HSE06 predicts that GeO₆Si₂ in C2/c has a theoretical direct gap Eg^dir of 6.84 eV. r2SCAN predicts that the (112) facet of CoSi₃Tb in I4mm (no spin) has a surface energy σ of 1.42 J/m².